DFT results

bare Cu(111), ordered monolayer of the thiol C11H24OS (R-SH → RS* + ½ H2, R = 11-hydroxyundecyl), 5.21 molecules per nm², 2 per cell
functional: r²SCAN+rVV10 on rev-vdW-DF2 geometries
remark: not checked against measurements
bare-surface work function Φ0: 4.95 eV

unmodified molybdenum (110), ordered monolayer of the carboxylic acid C11H5F17O2 (R-COOH → RCOO* + ½ H2, R = 1H,1H,2H,2H-perfluorodecyl), 2.86 molecules per nm², 1 per cell
functional: rev-vdW-DF2
remark: not checked against measurements
bare-surface work function Φ0: 4.85 eV